Computed values

Q: What does r²SCAN+rVV10 give for CsK5As2 (No. 156)?
A: The energy of formation is -0.5 eV/atom.

Q: What does r²SCAN give for KPt4P (P4/nbm)?
A: The energy of formation is -0.2 eV/atom.

Q: What does GGA-PBE give for cubic zirconium oxysulfide?
A: The energy of formation is -2.5 eV/atom.

Q: What does r²SCAN+rVV10 give for CsSb2O3Br (No. 42)?
A: The energy of formation is -1.6 eV/atom.

Q: What does GGA-PBE give for ZrV2B6 (No. 191)?
A: The energy of formation is -0.8 eV/atom.

Q: What does r²SCAN give for Cu3Au-type TiPt3?
A: The energy of formation is -0.9 eV/atom.

Task: estimate the r²SCAN+rVV10 result for NbVO4 (No. 113).
Answer: energy of formation -2.9 eV/atom

Q: What does r²SCAN give for Mn2P3 (Pcca)?
A: The energy of formation is -0.3 eV/atom.

Q: What does r²SCAN give for aluminum tantalate (AlTaO4) (No. 30)?
A: The energy of formation is -3.2 eV/atom.

Q: What does r²SCAN give for ScInN2 (No. 33)?
A: The energy of formation is -1.0 eV/atom.

Q: What does r²SCAN give for full-Heusler LuPd2Sn?
A: The energy of formation is -0.9 eV/atom.

Task: estimate the r²SCAN result for CsCuCrF6 (No. 76).
Answer: energy of formation -2.7 eV/atom

Q: What does r²SCAN give for Li5Nd4LuSe2S8 (R-3m)?
A: The energy of formation is -2.0 eV/atom.

Task: estimate the r²SCAN result for LuHf2TaO8 (No. 1).
Answer: energy of formation -3.6 eV/atom

Q: What does r²SCAN give for LuRhGe2 (No. 62)?
A: The energy of formation is -0.8 eV/atom.

Q: What does HSE06+D3 give for Nb4O5I10 (No. 5)?
A: The energy of formation is -1.3 eV/atom.